DFT (r2SCAN) predicts that Ba<sub>3</sub>Sc<sub>4</sub>O<sub>9</sub> in R-3 has a harmonic mean of the directional hole effective masses of 1.445 mₑ.